First-principles data

| Formula | Case | Method | Remark | Barrier to hop into a neighbouring W vacancy [eV] |
|---|---|---|---|---|
| Au_W substitutional defect in amorphous W36Si14N50 | avg. over sites | DFT (r2SCAN) | not checked against measurements; a learned potential made the glass; only 2 sites gave a value; sites were chosen for an easy hop of the host's atom | 1.00 |
| Ge on W's site in amorphous WSi2 | mean over sites | DFT (r2SCAN) | not checked against measurements; a learned potential made the glass; other atoms move most in some hops; sites were chosen for an easy hop of the host's atom | 0.76 |